Calculations on tetragonal UCs₂O₄ (I4/mmm, no. 139) ((001) biaxial strain, ε_∥ = +2.25%, ε_⊥ = 0) with GGA-PBEsol (remark: without LO-TO splitting) yield a top zone-centre optical mode of 682 cm-1.
Calculations on orthorhombic Zn₃Pb₂MgTe₆ (Pmm2, no. 25) with PET-OMat-S (machine-learned potential) (remark: without LO-TO splitting) yield a top zone-centre optical mode of 263 cm-1.
With MACE-MPA-0 (machine-learned potential), we obtain for orthorhombic KAsSe₃ (Immm, no. 71) (remark: doubtful: it relaxed to a cell whose proportions differ from the given one's by over 8%; without LO-TO splitting) a top zone-centre optical mode of 291 cm-1.
With GGA-PBEsol, we obtain for CsS3Cl (R3m) (remark: without LO-TO splitting) a top zone-centre optical mode of 512 cm-1.